| Crystal | Symmetry | System | Method | Remark | Formation energy [eV per atom] |
|---|---|---|---|---|---|
| rhombohedral BaBiO3 | R-3 | - | vdW-DF-C09 | - | -2.14 |
| Zn$_3$Cu$_2$PdHf$_3$ | P-62m, No. 189 | - | DFT (r2SCAN) | doubtful: it includes the strain energy of another functional's geometry | -0.33 |
| Ca$_4$BaTe$_5$ | C2/m, No. 12 | - | DFT (r2SCAN) | - | -1.94 |
| Ca4Ga2Al | R-3m | - | DFT (r2SCAN) | - | -0.33 |
| FeMo$_3$S$_4$ | P-1, No. 2 | - | DFT (r2SCAN) | - | -0.73 |
| Ru$_2$V$_5$ | C2/m, No. 12 | - | BLYP | doubtful: it includes the strain energy of another functional's geometry | -0.29 |
| Al$_5$Fe$_6$Mn | Cmmm, No. 65 | - | DFT (r2SCAN) | doubtful: it relaxed to a cell whose proportions differ from the given one's by over 8% | -0.14 |
| Zn$_2$Ag$_3$CuSi$_2$Te$_8$ | C2, No. 5 | - | DFT (r2SCAN) | doubtful: it includes the strain energy of another functional's geometry | -0.20 |
| ScLiI$_4$ | C2/m, No. 12 | - | r2SCAN+D3(BJ) | - | -1.66 |
| Mg4Te3S | Amm2 | - | DFT-PBEsol | - | -0.91 |
| AgCuLu$_2$Ba$_2$S$_6$ | Amm2, No. 38 | - | PET-MAD-S 1.6+D3(BJ) (machine-learned potential) | - | -2.01 |
| Ru$_4$TiGe$_3$ | Pmmm, No. 47 | - | mBEEF | - | -0.55 |
| BiGa$_2$Ni$_4$ZrHf$_3$Sb | C2, No. 5 | - | PET-OMat-S (machine-learned potential) | - | -0.57 |
| Au$_3$AgO$_4$ | P-1, No. 2 | - | MACE-MPA-0 (machine-learned potential) | - | -0.18 |
| SnW$_4$S$_{10}$ | Cm, No. 8 | - | r2SCAN+D3(BJ) | - | -0.76 |
| Ga2SiSe | I-42d | - | optPBE-vdW | doubtful: it includes the strain energy of another functional's geometry | -0.25 |
| Sn$_5$PbSe$_6$ | C2/m, No. 12 | - | hybrid DFT (HSE06) | doubtful: it includes the strain energy of another functional's geometry | -0.43 |
| GaIn$_4$Te$_5$ | Immm, No. 71 | - | MACE-MPA-0 (machine-learned potential) | - | -0.30 |
| Zr$_2$BTe | P6$_3$/mmc, No. 194 | - | DFT (r2SCAN) | - | -0.95 |
| InY$_8$Se$_4$ | I4/m, No. 87 | - | hybrid DFT (HSE06) | doubtful: it includes the strain energy of another functional's geometry | -1.28 |
| MgZn3SeSTe2 | C2 | - | DFT-PBEsol | - | -0.66 |
| Zn$_2$PdLaSi | Imm2, No. 44 | - | DFT-PBEsol | - | -0.63 |
| GaSeF | Pnnm, No. 58 | isolated sheet, 1 layer | rev-vdW-DF2 | - | -1.40 |
| Ac$_2$SiBr$_2$ | P-3m1, No. 164 | - | r2SCAN+D3(BJ) | - | -1.73 |